Calculated properties

We ran HSE12 on a neutral Co-on-Ni antisite (site 1 of 3) in Co3Ni5 (P2/m) (32-atom cell) (remark: doubtful: the cells may be in different spin or electronic states, so their differences needn't come from the stated change) and found that its density of states N(E) averaged over approximately EF ± 0.4 eV is 0.226 states/eV per atom, its spin polarisation of the electronic states near the Fermi level is -16.66 %, its M_tot per cell is 42.34 Bohr magnetons and its largest single-site spin moment (m_max) is 2.279 Bohr magnetons.